Calculated properties

Q: What does r2SCAN shifted to the HSE06 gap give for YOF in Pbca?
A: The refractive index n (λ → ∞) is 1.77, the high-frequency dielectric constant is 3.14, the refractive index at 589 nm is 1.79, the long-wavelength birefringence is 0.022, the birefringence Δn at 589 nm is 0.024 and the Abbe number Vd is 58.
Experimentally, YOF (orthorhombic) has a refractive index of 1.76 (at 589 nm).